DFT results

A Zn atom (bonded to 4 O; 3.77 Å from the defect) at interstitial H (charge +1; as a hydroxyl; nearest metals In at 2.6 Å, In at 2.7 Å, Zn at 3.0 Å, Zn at 3.6 Å and Zn at 3.8 Å) in low-density a-InGaZnO4 model with ρ = 4.75 g·cm⁻³ was studied in LAK on r2SCAN geometries (remark: such values missed their lab check; a learned potential made the glass), where its nuclear quadrupole coupling constant C_Q of ⁶⁷Zn equals -15.3 MHz.
HfCl4 on 2×1-reconstructed Si0.5Ge0.5(100) with both atoms of each dimer capped by one H (associative (non-dissociative) adsorption at 0.82 nm⁻²) was studied in RPA@PBEsol//r2SCAN+rVV10 (remark: not checked against measurements; one random arrangement of the alloy), where its adsorption energy E_ads (negative = exothermic) equals -0.45 eV.
Cl2 adsorbed on Si(110), with one H on each top Si atom (coverage 0.80 per nm², intact) was studied in r2SCAN+rVV10 (remark: not checked against measurements; at best metastable, as a reacted form is lower in r2SCAN+rVV10), where its adsorption energy E_ads (negative = exothermic) equals -0.22 eV.
Within HSE06 on r2SCAN geometries, a Zn atom (bonded to 4 O; 3.54 Å from the defect) at interstitial H (charge -1; as H on metal; nearest metals Ga at 1.5 Å, Zn at 2.2 Å, Zn at 2.3 Å, Zn at 2.9 Å and Zn at 3.4 Å) in amorphous GaZnO_x (Ga/Zn = 1/2) (remark: such values missed their lab check; a learned potential made the glass; usually not the lowest form at this charge) is found to have a nuclear quadrupole coupling constant C_Q of ⁶⁷Zn of 22.5 MHz.
A Zn atom (bonded to 3 O; to 4 O without the defect; 1.67 Å from the defect) at an O vacancy (charge 0; the missing O was bonded to 1 In, 1 Ga and 1 Zn; nearest metals Zn at 1.7 Å, In at 1.8 Å, Ga at 2.4 Å, Zn at 2.9 Å and In at 3.2 Å) in amorphous In-Ga-Zn oxide (In:Ga:Zn = 2:1:2) was studied in LAK on r2SCAN geometries (remark: such values missed their lab check; a learned potential made the glass), where its nuclear quadrupole coupling constant C_Q of ⁶⁷Zn equals -13.7 MHz.
Within HSE06-D3(BJ)//r2SCAN+rVV10, the reaction Mo(CO)6 → Mo(CO)5* + CO at a full inhibitor layer of acetic acid (bound by AcOH + NH2* → C2H3O2* + NH3; 4.3 per nm²) on non-crystalline Si3N4 with 4.3 surface NH2 and 4.3 surface NH per square nanometer (simulation cell cross-section 1.16 nm²) (remark: not checked against measurements; its edge-sharing tetrahedra may be unusually reactive; one patch of a glass that a learned potential made; the slab has a lower form) is found to have an apparent activation energy relative to the separated reactants of 1.33 eV, an Ea from the adsorbed state of 1.97 eV, a change in transition-state energy on inhibition, inhibited minus uninhibited, most favourable site on each surface of 0.84 eV, a ΔE, separated reactants → adsorbed products of 0.69 eV and a ΔE, separated reactants → separated products of 0.85 eV.
the aqueous reaction Si(OH)F2-NHSiH3 + F⁻ (Si–N cleavage, SiN_x cluster model) (3 added explicit waters, c(etchant) = 1 mol/L, along the associative path) was studied in PBE0-D3(BJ)/SMD//B3LYP-D4 (remark: this method missed its lab check; ωB97M-V's Si-N barriers are far below those from measured etch rates), where its largest free energy barrier at 25 °C measured from the reactants or any preceding on- or off-pathway minimum equals 59.7 kJ mol⁻¹ and its lg(k/s⁻¹) per bond from Eyring theory at 25 °C and c(etchant) = 1 mol/L equals 2.3.
Within HSE06 on r2SCAN geometries, an In atom (bonded to 6 O at 2.13 to 2.60 Å) in amorphous InGaO_x (In/Ga = 3/1) (non-defective cell, melt-quench realization 2) (remark: such values missed their lab check, which had only other elements; a learned potential made the glass) is found to have a QCC C_Q for In-115 of 278 MHz.
Within HSE06, H interstitial near the m-ZrO2(001)/a-SiO2 interface (on the a-SiO2 side, 0.9 Å from interface 1, bonds: 1 O at charge +1, 1 Si at charge -1) (remark: one site in one model; includes a wider rearrangement of the stack; its depth differs with its charge; this method missed its lab check; includes rebonding) is found to have a ΔQ (+1/-1) of 18.9 amu^½ Å.
The reaction La* + 3 F* + 2 HCOOH(g) → La vacancy + LaF(HCOO)2(g) + 2 HF(g) at a top La atom (originally bonded to 9 F) on LaF3(0001) surface (1.33 nm^2 surface supercell) was studied in RPBE//r2SCAN+rVV10 (remark: r2SCAN+rVV10 missed its lab check on which materials etch), where its total reaction energy per atom removed equals 3.11 eV.
An O atom (neighbours Ga at 1.89 Å (which has 5 O), In at 2.11 Å (4 O), In at 2.42 Å (6 O), In at 2.61 Å (6 O); 2.82 Å from the defect) at an O vacancy holding one H (charge -1; as H on metal; the missing O was bonded to 2 In, 1 Ga and 1 Zn; nearest metals In at 1.8 Å, In at 1.9 Å, In at 2.7 Å, In at 3.3 Å and Ga at 3.6 Å) in amorphous In-Ga-Zn oxide (In:Ga:Zn = 5:1:3) was studied in r²SCAN (remark: such values missed their lab check; a learned potential made the glass; it may ionize in a larger cell; metals trap two of the electrons, and in HSE06 such forms are almost never as stable as charge +1), where its NQCC C_Q for ¹⁷O equals -2.54 MHz and its ηQ equals 0.69.
SiCl3* dissociation to SiCl2* + Cl* at the (111) surface of nickel was studied in harmonic transition-state theory on optB88-vdW//rev-vdW-DF2 (remark: the same calculation in rev-vdW-DF2 missed its lab check on barriers), where its log10 k_fwd (s⁻¹) at 200 °C equals 11.9, its log10 k_fwd (s⁻¹) at 300 °C equals 12.0, its log10 k_fwd (s⁻¹) at 400 °C equals 12.0 and its 300 °C reverse rate constant per site at unit coverages, log10(k/s⁻¹) equals 7.1.
the Si + Ba system (two neutral atoms in free space) (lowest electronic state found, relative to the separated-atom limit) was studied in scalar-relativistic ωB97M-V (remark: not checked against measurements), where its V(r = 1.2 Å) equals 74.15 eV, its V(r = 1.3 Å) equals 50.62 eV, its V(r = 1.4 Å) equals 34.05 eV, its V(r = 1.5 Å) equals 22.58 eV, its V(r = 1.6 Å) equals 14.75 eV and its V(r = 1.8 Å) equals 5.882 eV.
the polar Pca2₁ phase of Hf0.5Zr0.5O2 with 3.12 cat.% Ba and compensating vacancies on 1.56% of O sites ((111) film, -3% epitaxial strain, one Zr16Hf15BaO63 SQS supercell) was studied in r2SCAN+rVV10 (remark: not checked against measurements), where its theoretical energy gap (counting any defect levels) equals 4.31 eV.
The oxygen vacancy in orthorhombic HfO2 (hafnium oxide) in Pca2_1 (charge +1, spin 1/2, on the O site with 3 Hf at a mean 2.10 Å, about C1 symmetry, nucleus: O with 4 Hf at 2.12 to 2.29 Å, 2.12 Å from the atom with the most spin) was studied in PBEsol on HSE06 geometries (remark: the electron may be partly the host's own), where its isotropic ¹⁷O HFCC equals -12.1 MHz, its ¹⁷O axial hyperfine parameter b with A∥ = a + 2b equals -1.94 MHz, its ¹⁷O quadrupolar coupling constant CQ equals -1.11 MHz and its site spin magnetisation (Voronoi-cell integration) equals 0.014 electrons.
An O atom (bonded to 2 In and 1 Zn at 1.92 to 2.08 Å) in amorphous phase of In-Ga-Zn-O with 2:1:3 cation stoichiometry (non-defective cell, melt-quench realization 2) was studied in r²SCAN (remark: such values missed their lab check; a learned potential made the glass), where its NQCC C_Q for ¹⁷O equals 5.07 MHz and its ηQ equals 0.49.